MgPd6Ag3 (P21/m) by r2SCAN meta-GGA -> free-carrier plasma frequency 4.64 eV, RMS Fermi velocity 5.25 ×10⁵ m/s, figure of merit ρ<sub>0λ</sub> 13.5 ×10⁻¹⁶ Ω m², lowest plasma frequency ω<sub>p</sub> 4.19 eV, Drude plasma energy (maximum over directions) 4.97 eV, figure of merit ρλ along the optimal transport axis 11.8 ×10⁻¹⁶ Ω m²
HfSc<sub>5</sub> (Amm2, No. 38) by r2SCAN meta-GGA -> scandium 3d occupation number per atom 1.8, occupied Sc 3d band center relative to the Fermi level -0.95 eV, hafnium 5d occupation number per atom 3.2, occupied Hf 5d band center relative to the Fermi level -1.04 eV
IrNiTa<sub>2</sub> (I4/mmm, No. 139) by r2SCAN meta-GGA -> shear elastic modulus 88.2 GPa, Young's modulus of elasticity 237 GPa, lateral contraction ratio ν 0.35, crystal density 17 g/cm³, hydrostatic bulk modulus 257 GPa, A<sub>U</sub> 2.1
K<sub>2</sub>MnTe<sub>6</sub>U<sub>2</sub> (C2/m, No. 12) by r2SCAN+rVV10 -> formation energy per atom -1.0 eV atom⁻¹